compound	symmetry	system	method	remark	average nearest-neighbor distance [Å]	film thickness measured between the outermost atomic centers [Å]	smallest interatomic separation [Å]
CaMn5S6	C2/m	(100) facet, 16.6 Å thick film	PBE	not the ground state	2.496	15.13	2.344